compound & space group & functional & energy of mixing from Y3AlO6 and In3AlO6 in the R3 structure [meV/atom] \\
\hline
Y2InAlO6 & R3 & r2SCAN & -28.25 \\